Computed values

Crystal, Case, Method, Remark, "Mean I-Ag ICOHP (added I bonded to 3 Ag, in an fcc hollow) [eV]", "Mean I-Ag bond order ICOBI (added I bonded to 3 Ag, in an fcc hollow)"
I/Ag(111) with 3.5 I atoms nm⁻² adsorbed on the originally clean surface, 0.86 nm² slab cell, r2SCAN+rVV10, from a provisional projection, -0.94, 0.18